Simulation summary

We ran LDA on ZrV2GaN [Cmcm] (remark: doubtful: it includes the strain energy of another functional's geometry) and found that its excess enthalpy over a mechanical mixture of Cmcm Zr3GaN and Cmcm V3GaN is 90.41 meV atom⁻¹.